Calculations on the (001) surface of tetragonal WSi2 (space group I4/mmm) (15.6 Å film) with optB88-vdW yield a computed band gap of 0.00 eV. Measurements on WSi2 (hexagonal, P6222) find a band gap of 0.4 eV (film, resistivity vs temperature).